Crystal	Symmetry	System	Method	Remark	Result
CaIn4Pb5	P4/mmm	-	r2SCAN	-	net magnetic moment μ 0.0 μ_B/atom
Hg2CdTe2S	Cmc21	-	r2SCAN+rVV10	-	net magnetic moment μ 0.0 μ_B/atom
AgAuGa2Te4	I-4	-	r2SCAN+rVV10	-	net magnetic moment μ 0.0 μ_B/atom
Cu2NiSnO4	P2/c	temperature: 300	Boltzmann equation in PET-OMat, on a structure that the potential relaxed and DFT didn't	-	average lattice thermal conductivity at 300 K from the Boltzmann transport equation with a machine-learned potential 13.21 W/(m·K); lattice thermal conductivity along the most conductive direction at 300 K from the Boltzmann transport equation with a machine-learned potential 22.11 W/(m·K); lowest directional lattice thermal conductivity at 300 K from the Boltzmann transport equation with a machine-learning interatomic potential 7.74 W/(m·K); ratio of maximum to minimum directional lattice thermal conductivity at 300 K from the Boltzmann transport equation with a machine learning interatomic potential 2.86; κ$_L$,avg (300 K, isotopically pure, BTE, MLIP) 13.51 W/(m·K); mean relative phonon linewidth at 300 K (BTE, machine-learning potential) 1.92 %
GaSiPN$_4$	Cc	-	first-order quasi-harmonic phonons in HSE06 (with r2SCAN's k-mesh correction)	-	minimum linear thermal expansion coefficient over all directions at 300 K (HSE06) 1.2 ×10⁻⁶ K⁻¹; linear CTE max abs(α$_i$) (HSE06, T = 300 K) 2 ×10⁻⁶ K⁻¹
ordered BeTe$_{0.5}$Se$_{0.5}$	P-4m2	temperature: 300	r2SCAN	-	c-axis lattice thermal conductivity at 300 K from the Boltzmann transport equation with r2SCAN 37.66 W/(m·K)
Au$_4$Ag$_3$Pd$_5$	Pmm2	-	r2SCAN	-	net magnetic moment μ 0.0 μ_B/atom
Al2TeS4	I4/m	-	r2SCAN	-	density ρ 3.07 g/cc; E$_{compound}$ − E$_{competing}$ phases 21 meV/atom; atomization energy per atom 3.91 eV per atom
Sn$_2$As$_5$	C2/m	-	r2SCAN	-	cell volume per atom 27 Å³ per atom
CuSi$_2$BAs$_4$	I-4	(213) surface	r2SCAN	may be polar	γ$_{surf}$ 0.9 J m-2
V2P2O7	C2/c	-	r2SCAN+U	-	largest site-resolved magnetic moment 2.27 Bohr magnetons; saturation magnetization 0.00 T; lowest energy among non-FM spin configurations, referenced to FM -26 meV per magnetic atom
Al$_3$RuMn	I4mm	-	r2SCAN	-	net magnetic moment μ 0.0 μ_B/atom
FeSbO$_4$	Cmmm	-	r2SCAN+U	-	cell volume per atom 11 Å³ per atom
Ag$_3$Br	I4/mmm	-	r2SCAN	-	reflectance difference between polarizations at 633 nm 25 points
Os$_2$Ba$_4$Na$_2$KH$_{15}$	P-3m1	temperature: 300	Boltzmann equation in PET-MAD, on a structure that the potential relaxed and DFT didn't	-	average lattice thermal conductivity at 300 K from the Boltzmann transport equation with a machine-learned potential 2.79 W/(m·K); lattice thermal conductivity along the most conductive direction at 300 K from the Boltzmann transport equation with a machine-learned potential 3.28 W/(m·K); lowest directional lattice thermal conductivity at 300 K from the Boltzmann transport equation with a machine-learning interatomic potential 1.80 W/(m·K); ratio of maximum to minimum directional lattice thermal conductivity at 300 K from the Boltzmann transport equation with a machine learning interatomic potential 1.82; κ$_L$,avg (300 K, isotopically pure, BTE, MLIP) 2.82 W/(m·K); mean relative phonon linewidth at 300 K (BTE, machine-learning potential) 4.74 %
Sc5O6	C2/m	-	phonons alone in r2SCAN, at 300 K	-	electron MFP at 300 K 4.0 nm
FeSeS	Pmn2$_1$	-	r2SCAN+rVV10	-	shear modulus μ 119 GPa; Young's modulus of elasticity 279 GPa
Bi$_4$Y$_2$Nd$_4$Sr$_2$O$_6$Te	I4/mmm	-	r2SCAN	-	density ρ 7.15 g/cc
Pd$_6$SiSe$_2$	P-62m	spin-orbit: if heavy	r2SCAN	-	r2SCAN resistivity of a square wire of width 8 nm at 300 K, including any spin-orbit correction 97.1 uOhm cm
ordered Na$_2$In$_{0.5}$Ga$_{1.5}$BiSb$_7$	Pm	-	r2SCAN+rVV10	-	shear modulus μ 14 GPa; Young's modulus of elasticity 36 GPa
Bi$_2$Sn$_2$Mg$_7$	R-3m	-	r2SCAN	-	cell volume per atom 27 Å³ per atom
TiNbC2	P4/mmm	-	r2SCAN with the coupling to phonons	-	Sommerfeld constant γ from r2SCAN 4.44 mJ/(mol K²)
Ni$_4$BaF$_{12}$	Im-3	-	r2SCAN	-	cell volume per atom 13 Å³ per atom
Cs2ZnSF2	Pnma	-	HSE06	-	formation enthalpy -2.1 eV per atom